## reactant-side complex on the gas-phase abstraction pathway from AlH(CH3)2 + Br to AlH(CH2)(CH3) + HBr, spin-1/2 state
PBE0-D3(BJ)//ωB97X-D3(BJ) results
remark: not checked against measurements
H_rel (298 K, separated reactants as zero): -136.8 kJ mol⁻¹

## e + Pt(CO)3(pyridine) → Pt(CO)3⁻ + pyridine (dissociative attachment, gas phase), py: pyridine
r2SCAN-D4//ωB97X-D3(BJ) results
remark: not checked against measurements
thermochemical onset at 0 K: -1.19 eV

## out-diffusion of boron at the (111) face of molybdenum, 1.9 B atoms/nm², from the lowest-energy site at a depth of 2.15–4.3 Å to the lowest-energy site within 2.15 Å below the surface
r2SCAN+rVV10 on rescaled rev-vdW-DF2 geometries results
remark: not checked against measurements
overall electronic energy barrier (w/o ZPVE): 1.62 eV

## Ti5Si3 (P63/mcm), Mn5Si3-type structure, in shear on (01-10) along [2-1-10], other stresses relaxed
r²SCAN results
remark: run without spin, though a magnetic state lies lower at the highest stress
strain along the plane normal under 1.4% shear: 0.0 %
strain along the plane normal under 3.5% shear: 0.1 %
strain along the plane normal under 7% shear: 0.2 %
strain along the plane normal under 10.5% shear: 0.6 %
strain along the plane normal under 14% shear: 1.0 %
strain along the plane normal under 17.5% shear: 1.5 %

## tetragonal (P42/nmc) HfO2 with La on 3.12% of the cation sites, Y on 3.12% of the cation sites and compensating vacancies on 1.56% of the O sites, stress-free, one quasi-random Hf30LaYO63 cell
r2SCAN+rVV10 results
remark: this method missed its lab check; the tetragonal cell is distorted, and is tetragonal only on average
tr(ε^S)/3 (static, relative): 29.0
lowest principal clamped static permittivity ε^S: 21.5
middle eigenvalue of the static dielectric tensor at fixed strain: 31.6
maximum principal value of the clamped static dielectric tensor (constant strain): 33.8

## gas-phase formation of WHCl5 and GeH3Cl from WCl6 and GeH4 via ligand exchange
ωB97M-V//ωB97X-D3(BJ) results
remark: not checked against measurements
Δ_rH(298 K): 1.6 kJ mol⁻¹
ΔG of reaction at 100 °C and 1 bar: -16.2 kJ mol⁻¹
ΔG of reaction at 200 °C and 1 bar: -21.1 kJ mol⁻¹
ΔG of reaction at 300 °C and 1 bar: -26.0 kJ mol⁻¹
ΔG of reaction at 400 °C and 1 bar: -30.9 kJ mol⁻¹

## hydroxylated α-cristobalite SiO2(101) (single silanols, 4.9 OH/nm²), band of the Si-O stretch of OH bonded to Hf and Si (one mode per cell) at the reacting site before the step O-HfCl3* + HCOOH → O-HfCl2(O2CH)* + HCl (earlier: HfCl4 binds at O-H and loses Cl as HCl), in-plane cell area of 1.6 nm²
GGA-PBEsol results
remark: such values missed their lab check in r2SCAN+rVV10; less sure, as it couples to atoms that were held
harmonic frequency: 807 cm-1

## CoCp(CO)2 adsorbed on hydroxylated wurtzite ZnO(10-10), with 3.0 terminal OH, 3.0 bridging OH and 3.0 H2O per nm², undissociated, 0.75 molecules/nm²
RPBE-D3//r2SCAN+rVV10 results
remark: not checked against measurements
binding energy to the surface (negative if bound): -0.62 eV

## substitutional chlorine impurity (Cl_O) in an amorphous oxide of In and Zn in the atomic ratio 1:3, at an O site with original bond lengths of 1.97, 1.99 and 2.06 Å (Zn–O) and 2.22 Å (In–O)
HSE results
remark: a learned potential made the glass; not checked against measurements; one site in one model
Fermi level, counted upwards from the conduction band minimum, at which the ion takes two electrons and parts into a neutral O vacancy and a distant ion (charge +1): 0.97 eV

## β-ZrF4(100), reaction Zr(OH)3* + F* → Zr vacancy + ZrF(OH)3(g) at a top Zr atom (originally bonded to 6 F), 1.54 nm² cell
HSE06-D3(BJ)//r2SCAN+rVV10 results
remark: not checked against measurements
desorption energy (E_des) of the etch product: 3.81 eV

## zinc-blende indium monophosphide, Ga_P defect, charge +3, spin 1/2, about Cs symmetry, nucleus: In with 4 P at 2.54 to 2.58 Å, 6.51 Å from the atom with the most spin, mean of 2 alike
r2SCAN on HSE06 geometries results
remark: this charge is never the stable one
Voronoi spin population of the atom: 0.007 electrons

## α-PdCl2(110), reaction PdI2* → Pd vacancy + PdI2(g) at a top Pd atom (originally bonded to 4 Cl), 1.55 nm² cell
r2SCAN+rVV10 results
remark: not checked against measurements; another spin state is close in energy
desorption energy (E_des) of the etch product: 5.27 eV

## A-type lanthanum sesquioxide, Y_La-Vac_O pair, charge +1, spin 1/2, on the O site with 6 La at a mean 2.73 Å, about Cs symmetry, nucleus: La with 6 O at 2.30 to 2.70 Å, 4.11 Å from the atom with the most spin
PBEsol on HSE06 geometries results
Voronoi spin population of the atom: 0.117 electrons

## AlN(0001) with 0.75 ML OH and 0.25 ML H2O on the top-layer Al atoms, band of the bend of OH bonded to Al (mixed with the torsion of OH2 bonded to Al; Al-O stretch of OH bonded to Al; the lower in wavenumber of 2 such; 5 modes per cell), in-plane cell area of 1.0 nm²
GGA-PBEsol results
remark: the slab has an unscreened polarization field
intensity-weighted band centre (harmonic): 817 cm-1

## HfO2(-111) (monoclinic, hydroxylated, terminal OH 2.3/nm², bridging OH 2.3/nm²), band of the Hf-O stretch of O bonded to two Hf (one mode per cell) at the reacting site after the step O-H* + O-HfCl3* → (O)2HfCl2* + HCl (earlier: HfCl4 binds at O-H and loses Cl as HCl), in-plane cell area of 1.3 nm²
GGA-PBEsol results
remark: the product may have lower forms
average interatomic distance in the bonds that stretch: 2.025 Å

## ZrSi2 (zirconium disilicide) (#63), Na_Zr defect
RPBE on r2SCAN geometries results
remark: not checked against measurements
heat of solution of sodium (references: bulk Na and bulk Zr): 3.35 eV

## amorphous gallium-zinc oxide (5:1 Ga:Zn), O atom (neighbours Ga at 1.89 Å (which has 4 O), Ga at 1.93 Å (4 O), Ga at 2.07 Å (4 O); 3.15 Å from the defect) at an O vacancy (charge +2; the missing O was bonded to 2 Ga and 2 Zn; nearest metals Ga at 2.2 Å, Ga at 2.4 Å, Zn at 2.5 Å, Zn at 2.8 Å and Ga at 3.4 Å)
HSE06 on r2SCAN geometries results
remark: such values missed their lab check; a learned potential made the glass
¹⁷O quadrupole coupling constant (C_Q): 6.21 MHz
EFG tensor asymmetry: 0.43

## second transition state in the aqueous cleavage of the Si-O bond of Si(C6H5)(OH)2-OSiH3 (a cluster model of a low-k film or a silane's monolayer) by HF with H3O⁺, 3 further explicit waters, etchant at 1 mol/L, its parts already together, associative path; at this point: H transfer
ωB97M-V/SMD//B3LYP-D4 results
Wiberg index of the scissile Si–O bond to the leaving group: 0.45
IAO atomic charge at the Si centre: 1.83 e
IAO charge q(O) of the leaving atom: -0.93 e

## amorphous indium-zinc oxide (1:1 In:Zn), O atom (bonded to 3 In and 1 Zn; 2.92 Å from the defect) at an O vacancy holding two H (charge +2; as one H on metal and a hydroxyl; the missing O was bonded to 2 In and 2 Zn; nearest metals Zn at 1.9 Å, In at 2.1 Å, Zn at 2.6 Å, In at 3.0 Å and In at 3.6 Å)
HSE06 on r2SCAN geometries results
remark: such values missed their lab check; a learned potential made the glass
¹⁷O quadrupole coupling constant (C_Q): -3.66 MHz

## bare Ta(110), surface Ta atom (bonded to H and 10 Ta, and to Ru of the adsorbate; 0.1 Å above the adsorbate-free surface's top heavy atom) beside reacted Ru(EtCp)2 (split into C14H17Ru (on Ta) and H (on Ta)), coverage 0.81 per nm²
RPBE ΔSCF on r2SCAN+rVV10 geometries results
remark: its lab check passed, but had no case like this; other products may be lower
binding energy of the Ta 4f7/2 photoemission line (zero at the Fermi level, calibrated using one measured line): 22.11 eV
tantalum 4f7/2 core-electron binding energy shift (ΔCEBE) from the same level in the substrate: 0.54 eV

## a shorted capacitor of tetragonal (P4mm) PbTiO3 (001) between Pt(001) electrodes, 17 cation planes thick, ending in PbO, fcc Pt strained to fit the film, abrupt single-domain model, with Ba in place of all the outermost cations at its top interface, polarized away from the top interface, at the interface that the polarization points away from
r2SCAN+rVV10 results
remark: not checked against measurements
distance along the interface normal from the film's last cations to the 1st electrode layer: 2.91 Å
intralayer buckling of the electrode's 1st layer: 0.38 Å
QTAIM charge per unit area on the closer half of the electrode: 0.81 e/nm²
⟨q_Bader⟩ of the film's outermost O atoms: -1.06 e
signed distance from the film's outermost cation plane to its outermost oxygen atom (outward positive): 0.75 Å

## Co(CH2CHCH2)* dissociation to Co(CH2CHCH)* + H* on the CoSi2(110) surface exposing both Co and Si
harmonic transition-state theory on r2SCAN+rVV10//rev-vdW-DF2 results
remark: the same calculation in rev-vdW-DF2 missed its lab check on barriers; the surface itself rearranges
log₁₀ of the forward rate constant k_f (s⁻¹) at 200 °C: 6.9
log₁₀ of the forward rate constant k_f (s⁻¹) at 300 °C: 8.0
log₁₀ of the forward rate constant k_f (s⁻¹) at 400 °C: 8.7
log10 of the backward rate constant in site⁻¹ s⁻¹ at 300 °C and unit coverages: 7.4

## amorphous Mo60Si15C25, melt-quenched
GGA-PBEsol results
remark: some light atoms bonded to each other; a learned potential made the glass
density of states at the Fermi level: 0.55 states/(eV atom)

## gas-phase dissociation BMe2(tBu) → BMe2 + tBu
PBE0-D3(BJ)//ωB97X-D3(BJ) results
remark: not checked against measurements
0 K bond dissociation energy: 3.73 eV

## (Li, Ti)-codoped w-GaN with Li on 8.33% and Ti on 16.7% of cation sites, relaxed lattice parameters and positions (zero stress), one Ga36Ti8Li4N48 SQS, no configurational averaging
r²SCAN results
remark: not checked against measurements
unit-cell parameter a: 3.213 Å
c lattice parameter: 5.162 Å

## initially bare W(100), after adsorbing 10.0 F per nm², removal of one surface atom as WF4(g), 0.80 nm² cell
r2SCAN+rVV10 results
remark: not checked against measurements; an upper bound; r2SCAN+rVV10's magnetism here may be an artefact
lowest removal energy found among the sites, with any ligands supplied by the surface: 8.06 eV

## O3* on clean W2N(001) (tetragonal, β-Mo2N prototype), undissociated, 0.68 molecules/nm²
r2SCAN+rVV10 results
remark: the surface is metastable, as it has a lower form; at best metastable, as a reacted form is lower in r2SCAN+rVV10
adsorbate net charge from Bader analysis: -1.34 e
change in work function on adsorption (ΔΦ): 0.27 eV

## the reaction AlH(Me-amd)* → AlH* + Me-amd* on Al/Ru-terminated RuAl(110), Me-amd: N,N'-dimethylacetamidinate
harmonic transition-state theory on rev-vdW-DF2 results
remark: this method missed its lab check on barriers; only an estimate, as no saddle converged
log₁₀ of the forward rate constant k_f (s⁻¹) at 200 °C: 0.2
log₁₀ of the forward rate constant k_f (s⁻¹) at 300 °C: 2.0
log₁₀ of the forward rate constant k_f (s⁻¹) at 400 °C: 3.3
log10 of the backward rate constant in site⁻¹ s⁻¹ at 300 °C and unit coverages: 8.9

## AlSb (aluminium antimonide) (#216), Ge_Al at the Sb core of the 90° Shockley partial dislocation, Burgers vector 1/6⟨112⟩, line along ⟨110⟩, glide plane (111), core structure: glide set, with the double-period reconstruction, one defect per 17.5 Å of line
dielectric-dependent r2SCAN hybrid on r2SCAN geometries results
remark: the same calculation in r2SCAN missed its lab check in Si; includes the potential of a charged line, which depends on the cell
dislocation binding energy with the Fermi level at the middle of the band gap, positive if attractive, defect charge +1 in the bulk and -2 at the dislocation core: 0.84 eV

## Si2Cl6_ad on the NiSi(111) facet terminated by both Ni and Si and already bearing CO at a surface density of 6.9 nm⁻², in-plane cell area 1.16 nm²
rev-vdW-DF2 results
remark: the surface itself rearranges
longest Cl-Si bond length in the adsorbate: 2.07 Å
d(Si–Si) in the adsorbate: 2.34 Å

## interstitially incorporated Rh in amorphous Zn2SiO4, 0 charge state, average over supercells
r²SCAN results
remark: a learned potential made the glass
Bader net charge q_B of Rh at the initial site of the migration path: 0.26 e
total magnetic moment in the initial state of migration: 1 μ_B
nearest-neighbour distance of Rh in the initial state of migration: 2.04 Å
deformation energy of the glass, initial site of the hop: 0.92 eV

## amorphous indium-zinc oxide (5:1 In:Zn), O atom (bonded to 3 In and 1 Zn; 2.47 Å from the defect) at an O vacancy holding one H (charge +1; as H on metal; the missing O was bonded to 3 In; nearest metals In at 2.0 Å, In at 2.0 Å, In at 2.2 Å, Zn at 3.3 Å and In at 3.6 Å)
HSE06 on r2SCAN geometries results
remark: such values missed their lab check; a learned potential made the glass
¹⁷O quadrupole coupling constant (C_Q): -2.70 MHz